{"compound": "ordered SbSn₀.₇₅Ge₁.₂₅", "space_group": "P2, monoclinic", "method": "DFT (PBE)", "volume [Å^3/atom]": 25.1}
{"compound": "ordered Ge₀.₅Si₀.₅O₂(001) slab", "space_group": "P2₁/c, monoclinic", "system": "4.7 Å thick", "method": "rigid-ion Morse (force field)", "surface energy per unit area [J m-2]": 1.69}
{"compound": "beta-PbO", "space_group": "Pbcm", "system": "sheet, 2 layers", "method": "r²SCAN+D3(BJ)", "ionization energy [eV]": 4.96}
{"compound": "4H-silicon carbide(10-10) slab", "system": "8.0 Å slab, dangling bonds saturated with H", "method": "PBE+D3", "remark": "doubtful: it includes the strain energy of another functional's geometry", "surface formation energy with respect to the bulk and H₂ molecules [J m-2]": 0.050}
{"compound": "K₂Ag₈Te₃Se₃", "space_group": "Pmm2, orthorhombic", "method": "DFT (PBEsol)", "volume [Å^3/atom]": 24.4}
{"compound": "Tl₃Cl₂I", "space_group": "P-6m2, hexagonal", "method": "MACE-MPA-0 (machine-learned potential)", "bulk modulus K [GPa]": 18}
{"compound": "HfTi₂(11-20) slab", "space_group": "P-6m2, hexagonal", "system": "11.6 Å thick", "method": "PBE+rVV10L", "WF [eV]": 4.45}
{"compound": "Li5Sn2", "space_group": "R-3m", "system": "(0001) surface, 19.8 Å film", "method": "PBE+SOC", "WF [eV]": 3.53}
{"compound": "KLaTi₂O₆(100) slab", "space_group": "I-42m, tetragonal", "system": "8.2 Å thick", "method": "DFT-LDA", "ionization energy [eV]": 6.41}
{"compound": "manganese chromite", "space_group": "I4₁md, tetragonal", "system": "Pd_Cr defect, site fraction 1/8", "method": "DFT-LDA", "substitution energy E_sub [eV]": 3.86}
{"compound": "ordered W₀.₅Mo₀.₅(100) slab", "space_group": "Cmmm, orthorhombic", "system": "11.1 Å thick", "method": "DFT (PBE)", "surface energy per unit area [J m-2]": 3.61}
{"compound": "SnSiGe2", "space_group": "P3m1", "system": "(11-20) surface, 8.2 Å film, hydrogen-capped", "method": "DFT (PBEsol)", "electron affinity χ [eV]": 3.50}
{"compound": "Ti3NbCN3", "space_group": "R3m", "system": "(11-20) surface, 6.0 Å film", "method": "r2SCAN meta-GGA", "remark": "doubtful: it includes the strain energy of another functional's geometry", "surface energy per unit area [J m-2]": 3.03}
{"compound": "sodium yttrium chloride(11-20) slab", "space_group": "R-3, rhombohedral", "system": "3.5 Å thick", "method": "HSE06@PBE", "electron affinity χ [eV]": 1.97}
{"compound": "ordered Hf₀.₂Zr₀.₈N", "space_group": "I4/m, tetragonal", "system": "Nᵢ⁰ defect, 30-atom supercell, elemental reference states", "method": "rev-vdW-DF2", "remark": "doubtful: it includes the strain energy of another functional's geometry", "formation enthalpy [eV]": 2.52}
{"compound": "Ta2NbIr", "space_group": "Fm-3m", "system": "Pd substituting for Ir, 25% Pd", "method": "r2SCAN meta-GGA", "lattice parameter a [angstrom]": 6.453, "average nearest-neighbor distance at the 8-coordinate dopant site [angstrom]": 2.813, "per-atom volume change ΔV/V_0 [%]": 0.514}